With PBEsol at r2SCAN's lattice, we obtain for Mg<sub>Si</sub>–Si<sub>C</sub> in 4H-silicon carbide (4H structure, net charge 0, C3v-symmetric geometry) a mean Mg–C distance (defect Mg to 3 C neighbours) of 2.022 Å.